DFT results

Crystal & Symmetry & Method & Result \\
\hline
Y5CSe4 & I4/mmm & r²SCAN & unscreened plasma energy of free electrons 3.97 eV; least unscreened plasma energy over polarisations 1.85 eV; lowest plasmon 16.89 eV; sunlight absorbed by an opaque piece 56 %; daylight through a 10 nm film 58 %; width of hyperbolic range 0.58 eV \\
HfZrO & P21/c & r²SCAN & unscreened plasma energy of free electrons 2.98 eV; least unscreened plasma energy over polarisations 2.38 eV; lowest plasmon 14.87 eV; sunlight absorbed by an opaque piece 51 %; daylight through a 10 nm film 31 %; width of hyperbolic range 0.00 eV \\
NiIr & P-6m2 & r²SCAN & unscreened plasma energy of free electrons 6.50 eV; least unscreened plasma energy over polarisations 4.45 eV; lowest plasmon 14.27 eV; plasmonic quality −ε1/ε2 at 633 nm 0.25; sunlight absorbed by an opaque piece 29 %; daylight through a 10 nm film 11 % \\
ScTaFe2 & Fm-3m & r²SCAN & unscreened plasma energy of free electrons 3.42 eV; lowest plasmon 11.25 eV; sunlight absorbed by an opaque piece 44 %; daylight through a 10 nm film 19 %; mean interband ε2 from 800 to 2500 nm 35 \\